Calculated properties

non-crystalline InGaZnO4 formed by cooling at 3 kelvin per picosecond, O atom (bonded to 1 In and 3 Zn; 3.34 Å from the defect) at an O vacancy with one H 4.4 Å away (charge +1; as H on metal; the missing O was bonded to 2 Ga and 1 Zn; the metals nearest to the vacant site are Ga at 1.8 Å, Ga at 2.0 Å, Zn at 2.7 Å, Zn at 2.9 Å and Zn at 3.2 Å) / LAK on r2SCAN geometries (remark: such values missed their lab check; a learned potential made the glass) / quadrupole coupling C_Q of ¹⁷O: 0.87 MHz
amorphous In-Ga-Zn-O (In:Ga:Zn = 2:3:1), O atom (bonded to 1 In and 2 Ga; 3.06 Å from the defect) at an O vacancy (charge 0; the missing O was bonded to 2 Ga and 1 Zn; nearest metals Ga at 1.5 Å, Zn at 1.8 Å, In at 2.5 Å, Ga at 3.0 Å and Zn at 3.2 Å) / DFT-r2SCAN (remark: such values missed their lab check; a learned potential made the glass) / quadrupole coupling C_Q of ¹⁷O: 6.06 MHz / field-gradient asymmetry η: 0.47
a-GaZnO (Ga:Zn = 2:1), O atom (bonded to 3 Ga; 2.59 Å from the defect) at an O vacancy (charge 0; the missing O was bonded to 3 Ga; nearest metals Ga at 1.4 Å, Ga at 1.5 Å, Ga at 2.8 Å, Ga at 3.4 Å and Ga at 3.6 Å) / LAK on r2SCAN geometries (remark: such values missed their lab check; a learned potential made the glass; includes a lasting rearrangement of the glass) / quadrupole coupling C_Q of ¹⁷O: 6.17 MHz
a-InGaO (In:Ga = 1:2), O atom (bonded to 2 In and 2 Ga; 2.82 Å from the defect) at interstitial H (charge +1; as a hydroxyl; nearest metals Ga at 2.4 Å, In at 2.6 Å, Ga at 3.1 Å, Ga at 3.2 Å and In at 3.2 Å) / HSE06 on r2SCAN geometries (remark: such values missed their lab check; a learned potential made the glass; includes a lasting rearrangement of the glass) / quadrupole coupling C_Q of ¹⁷O: 2.08 MHz
a-InGaO (In:Ga = 2:1), O atom (bonded to 2 In and 1 Ga; 3.98 Å from the defect) at an O vacancy holding one H (charge +1; as H on metal; the missing O was bonded to 4 In; nearest metals In at 2.2 Å, In at 2.2 Å, In at 2.4 Å, In at 2.6 Å and In at 3.6 Å) / LAK on r2SCAN geometries (remark: such values missed their lab check; a learned potential made the glass; the sign means little, as η is near 1) / quadrupole coupling C_Q of ¹⁷O: -3.69 MHz
a-InZnO (In:Zn = 1:1), O atom (bonded to 2 In and 2 Zn at 1.99 to 2.17 Å), undefected host, quenched structure no. 6 / r2SCAN with semicore states (remark: such values missed their lab check; a learned potential made the glass; the sign means little, as η is near 1) / quadrupole coupling C_Q of ¹⁷O: -2.73 MHz
amorphous In-Ga-Zn oxide (In:Ga:Zn = 3:2:1), O atom (bonded to 2 In, 1 Ga and 1 Zn; 3.07 Å from the defect) at an O vacancy (charge 0; the missing O was bonded to 1 In, 1 Ga and 1 Zn; nearest metals Zn at 2.1 Å, In at 2.3 Å, Ga at 2.5 Å, Ga at 2.6 Å and Zn at 3.2 Å) / DFT-r2SCAN (remark: such values missed their lab check; a learned potential made the glass) / quadrupole coupling C_Q of ¹⁷O: -2.87 MHz / field-gradient asymmetry η: 0.76
a-GaZnO (Ga:Zn = 5:1), O atom (of a hydroxyl; neighbours Ga at 1.87 Å (which has 4 O), Ga at 1.91 Å (4 O); H at 1.009 Å; 1.01 Å from the defect) at interstitial H (charge +1; as a hydroxyl; nearest metals Ga at 2.4 Å, Ga at 2.5 Å, Ga at 2.5 Å, Zn at 3.0 Å and Ga at 3.1 Å) / HSE06 on r2SCAN geometries (remark: such values missed their lab check; a learned potential made the glass; the sign means little, as η is near 1) / quadrupole coupling C_Q of ¹⁷O: 5.21 MHz / field-gradient asymmetry η: 0.77